Task: estimate the HSE12 result for Rb2AsSnH in P21/m, #11.
Answer: calculated energy band gap 1.26 eV

Q: What does DFT (r2SCAN) give for NiCuAsO in P4/nmm, #129 (at the lattice parameters of PdCuAsO)?
A: The calculated energy band gap is 0.00 eV.